{"formula": "HfTiO4", "sg": "P-4m2", "experiment": "HfTiO4 (orthorhombic, Pbcn): optical gap 3.42 eV (film, annealed, indirect allowed transition, XPS Hf:Ti 0.38:0.62, optical absorption)", "xc": "PBEsol", "calculated band-gap energy [eV]": 2.34}
{"formula": "NiZnN₂Cl₂", "sg": "Amm2", "xc": "PBE", "N(E) within ~0.2 eV of E_F [states/eV per atom]": 0.418}
{"formula": "Ba₄Ti₃O₁₀", "sg": "Cmce", "case": "3 GPa", "xc": "r2SCAN", "d_max from Ba to its first coordination shell [Å]": 2.844, "volume strain ε_V [%]": -2.255}
{"formula": "ordered W₀.₅Mo₀.₅Co₃", "sg": "P6̄m2", "case": "(112̄0) in-plane biaxial strain of +1.6%", "xc": "PBEsol", "N(E) within ~0.2 eV of E_F [states/eV per atom]": 0.865, "spin polarization around the Fermi energy [%]": -4.13, "maximum atom-resolved spin moment [Bohr magnetons]": 0.327}
{"formula": "HfNiSi₂", "sg": "P4/mmm", "xc": "PBEsol", "volume [Å³/atom]": 13.9}
{"formula": "tungsten trioxide (WO₃)", "sg": "P4/nmm", "xc": "PBEsol", "shear modulus (VRH average) [GPa]": 100.0, "aggregate Young's modulus Y (VRH) [GPa]": 254.6, "C11 [GPa]": 351.3, "C12 [GPa]": 207.4, "C13 [GPa]": 100.1}
{"formula": "Li₂TaNbO₆", "sg": "R3̄", "xc": "SevenNet-l3i5 (machine-learned potential)", "C44 [GPa]": 95.79, "ν (Hill average)": 0.244, "speed of sound (longitudinal, polycrystalline) [km s⁻¹]": 6.593, "S-wave velocity of the polycrystalline material [km s⁻¹]": 3.838, "θ_D from elastic constants [K]": 569.3}
{"formula": "HfGeO4", "sg": "P-4m2", "xc": "SCAN", "m_e* [m0]": 0.27}
{"formula": "YScIn₂N₄", "sg": "Pmm2", "case": "under uniaxial strain of +1.6% in the [100] direction", "xc": "PBE", "calculated direct band gap [eV]": 1.286}
{"formula": "Ge3Si3N8", "sg": "Imm2", "case": "+1.5% biaxial strain in the (100) plane", "xc": "r2SCAN", "volume [Å³/atom]": 9.3}
{"formula": "arsenic triselenide (As₂Se₃)", "sg": "R3̄m", "xc": "PBE+D3(BJ)", "remark": "without LO-TO splitting", "highest-frequency Γ mode without LO–TO splitting [cm⁻¹]": 251}
{"formula": "Heusler MnPd2Ge", "sg": "Fm-3m", "case": "+1.5% biaxial strain in the (001) plane", "xc": "PBEsol", "N(E) within ~0.2 eV of E_F [states/eV per atom]": 0.514, "mean Fermi velocity ⟨v_F⟩ [10⁵ m/s]": 5.415, "spin polarization around the Fermi energy [%]": -12.46, "maximum atom-resolved spin moment [Bohr magnetons]": 3.764, "E(ε) − E(0) [meV per atom]": 0.201, "mean biaxial stress (tension positive) [GPa]": 0.352}
{"formula": "Fe₃Pd", "sg": "P6̄m2", "xc": "EAM (force field)", "remark": "without LO-TO splitting", "highest-frequency Γ mode without LO–TO splitting [cm⁻¹]": 252}
{"formula": "ordered NiGe₀.₂₅Si₀.₇₅", "sg": "Pm", "xc": "PET-OMat-S (machine-learned potential)", "volume [Å³/atom]": 12.5}
{"formula": "CaPbSn₂O₆", "sg": "P4/mmm", "xc": "PET-OMat-S (machine-learned potential)", "volume [Å³/atom]": 13.8}
{"formula": "Ge₁₁Si", "sg": "Cm", "xc": "revTPSS", "remark": "doubtful: it includes the strain energy of another functional's geometry", "formation energy [eV atom⁻¹]": 0.01}
{"formula": "ordered Ge₀.₂₅Si₀.₇₅O₂", "sg": "P321", "xc": "rigid-ion Morse (force field)", "energy relative to the ordered P3 structure [meV per atom]": 1.380}
{"formula": "zinc sulfide (ZnS)", "sg": "P6₃/mmc", "xc": "PET-OMat-S (machine-learned potential)", "E − E(P63mc, form 1) [meV per atom]": 343.6}
{"formula": "InGaAl₂N₄", "sg": "P3m1", "case": "under uniaxial strain of +1% in the [0001] direction", "xc": "GW (G0W0@PBE)", "calculated band-gap energy [eV]": 2.02}
{"formula": "germanium monosulfide (GeS)", "sg": "Pnma", "case": "keeping the GeSe lattice", "xc": "LDA", "shear modulus (VRH average) [GPa]": 16.04, "aggregate Young's modulus Y (VRH) [GPa]": 35.45, "ν (Hill average)": 0.105}
{"formula": "GdYGe₂", "sg": "Amm2", "xc": "PBEsol", "volume [Å³/atom]": 22.3}
{"formula": "ordered MgS₀.₈₇₅Se₀.₁₂₅", "sg": "P3m1", "xc": "PBEsol", "hole effective mass m_h* harmonically averaged over directions [m0]": 0.709}
{"formula": "AlCu", "sg": "P2₁/m", "case": "(010) in-plane biaxial strain of +2%", "experiment": "unstrained AlCu (body-centered orthorhombic): density 5.13 g/cm³", "xc": "PBEsol", "lattice constant a [Å]": 6.323, "b lattice parameter [Å]": 2.657, "cell length c [Å]": 6.897, "mass density [g/cm3]": 5.448, "mean nearest-neighbour (NN) spacing [Å]": 2.530, "shortest Al–neighbor distance in the first coordination shell [Å]": 2.516}
{"formula": "Ta₃AlC₂ MAX phase", "case": "+3% strain along the [0001] axis, no transverse cell relaxation", "xc": "LDA", "N(E) within ~0.4 eV of E_F [states/eV per atom]": 0.193, "uniaxial tensile stress (negative in compression) [GPa]": 11.16}